Computed values

| compound | system | theory | remark | number of contacts from film Ga to electrode Au, normalized by interface area [per nm²] | smallest interatomic separation between film-side Ga and electrode-side Au [Å] | average Ga(film)–Au(electrode) contact distance [Å] | number of contacts from film Sc to electrode Au, normalized by interface area [per nm²] | smallest interatomic separation between film-side Sc and electrode-side Au [Å] | average Sc(film)–Au(electrode) contact distance [Å] |
|---|---|---|---|---|---|---|---|---|---|
| w-Ga0.67Sc0.33N(0001) capacitor (Au(111) electrodes, shorted, V = 0) | 8 cation planes thick, ordered alloy with zigzag chains of the rarer cation, fcc Au strained to fit the film, abrupt single-domain model, at the interface that the polarization points toward | r2SCAN+rVV10 | not checked against measurements | 14.1 | 2.54 | 2.83 | 10.6 | 2.89 | 2.97 |